DFT results

When a neutral iridium vacancy in rhombohedral Th₈Co₃IrSe₄ (R3̄m) (under iridium-rich conditions) is calculated with r2SCAN+rVV10, the energy of formation with atoms fixed at their unrelaxed positions is 3.18 eV and the total moment difference (final − initial) is 0.0 Bohr magnetons.